Simulation summary

Fe2AsCl (No. 99), freestanding sheet, 1L by rev-vdW-DF2 => average nearest-neighbor distance ⟨d_NN⟩ 2.424 Å, thickness between the outermost atoms 3.463 Å, cell length a 3.416 Å
HfBa2O4 (No. 139), neutral interstitial copper atom, 35 atoms/cell by GGA-PBEsol => largest displacement magnitude among host-lattice atoms 0.551 Å
AlGaCu2O4 (No. 164), neutral copper vacancy, 32 atoms/cell by GGA-PBE (remark: doubtful) => total spin magnetic moment of the cell 1 μ_B
beta-trisilicon tetranitride, oxygen on the nitrogen site (site 1 of 2), site fraction 1/16 by DFT-LDA (remark: doubtful) => total spin magnetic moment of the cell 0.000 μ_B, largest single-site spin moment (m_max) 0.000 μ_B
Nb2Ti3N5 (No. 12), oxygen on the nitrogen site (site 3 of 3), site fraction 1/15 by GGA-PBEsol => ΔE_sub -1.5 eV
CoIr(11-20) surface (No. 166), thickness t = 7.8 Å by GGA-PBE => N(E) within ~0.2 eV of E_F 1.406 states/eV per atom, near-E_F spin polarization -14.64 %, largest single-site spin moment (m_max) 1.763 μ_B
GaBAs2 (No. 160), cadmium on the gallium site, site fraction 1/7 by GGA-PBEsol => calculated energy gap between occupied and unoccupied states 0.000 eV
sulvanite-type copper vanadium selenide, cobalt on the copper site, site fraction 1/12 by GGA-PBEsol => ΔE_sub 0.5 eV
WMoO6 (P4mm), Ta substituting for W, 1 in 4 by LAK (remark: doubtful: it includes the strain energy of another functional's geometry) => ΔE_sub -0.7 eV
Al4Cu3(100) surface (No. 12), thickness t = 4.3 Å by GGA-PBE => work function Φ 4.3 eV
MoWSi4(100) surface (No. 12), thickness t = 7.9 Å by GGA-PBEsol => work function Φ 4.5 eV
CdMg3S4 (No. 221) by DFT-LDA => volume per atom 18 Å³ per atom
tetragonal tungsten silicide(100) surface, thickness t = 6.5 Å by GGA-PBE => work function Φ 4.9 eV [experiment: WSi2 (I4/mmm): work function 4.62 eV]
HfTiGeSi3 (C2), (100) surface, 6.5 Å film by GGA-PBEsol => surface energy 1.9 J/m^2
Pb4HfZrSn2O12 (Amm2) by GGA-PBE => calculated band-gap energy 2.2 eV
2H-zinc monoselenide(11-20) surface, thickness t = 7.9 Å by PET-OMAD-S+D3(BJ) (machine-learned potential) => surface energy 0.6 J/m^2 [experiment: ZnSe (F-43m): surface energy 0.6 J/m² ((110) face, fracture energy, fracture experiments)]
SiGe3C2O2S2 (No. 1) by LAK => conduction-band effective mass 0.45 m_e
MoWS2Te2 (No. 156) by rev-vdW-DF2 => cell length a 3.349 Å, lattice parameter c 13.28 Å
MoTaS4, phosphorus on the sulfur site (next to 1 Mo and 2 Ta) in a sheet, dopant: P, 12.5% by r²SCAN => N(E) within ~0.4 eV of E_F 0.503 states/eV per atom
AlCoRhTi(110) surface (No. 99), thickness t = 8.5 Å by RPBE => work function Φ 4.3 eV
SnRbCsI6 (No. 216) by PET-OMat-S (machine-learned potential) => shear modulus (VRH average) 3.96 GPa, aggregate Young's modulus Y (VRH) 10.44 GPa, maximum phonon frequency at Γ (simulation cell) 149.9 cm⁻¹, Hill-averaged Poisson ratio 0.319
AlGaNiPd (No. 99) by GGA-PBEsol => N(E) within ~0.2 eV of E_F 0.367 states/eV per atom, mean Fermi velocity ⟨v_F⟩ 7.981 10⁵ m/s, shear modulus (VRH average) 52.94 GPa, aggregate Young's modulus Y (VRH) 144.0 GPa, elastic stiffness coefficient c11 206.8 GPa, elastic stiffness coefficient c12 150.4 GPa
InSc2N3(10-10) surface (No. 164), thickness t = 8.4 Å by SCAN => IP 3.8 eV
stishovite (silicon(IV) oxide) (No. 136), (001) face, thickness t = 6.7 Å by PW91 => IP 6.8 eV [experiment: SiO2 (amorphous): ionisation energy 9.4 eV]